Calculated properties

* Zr$_4$Co$_4$Si$_7$ [No. 139]: r2SCAN mean atomic volume 13.9 Å³/atom
* CuCd$_2$AlSe$_4$ [No. 82]: r²SCAN+rVV10 mean atomic volume 24.6 Å³/atom